delafossite silver nickelate [R-3m, rhombohedral] | r2SCAN | formation energy: -0.8 eV/atom
HoPtAu intermetallic [P-62m, hexagonal] | r2SCAN | formation energy: -1.1 eV/atom
ordered Hg₀.₄Zn₀.₆Te [Cmc2₁, orthorhombic] | r²SCAN+rVV10 | formation energy: -0.4 eV/atom
cesium barium calcium iodide (Cs₆Ba₂CaI₁₂) [R-3, rhombohedral] | r2SCAN | formation energy: -1.9 eV/atom